Calculated properties

formula	system	theory	remark	eQV_zz/h at the ⁷⁵As nucleus [MHz]
gallium arsenide	Zn(Ga)–V(As) center, charge +1, spin 1/2, about Cs symmetry, nucleus: As with 4 Ga at 2.45 to 2.46 Å, 6.19 Å from the atom with the most spin	r²SCAN on HSE06 geometries	this charge is never the stable one; the sign means little, as η is near 1	-4.28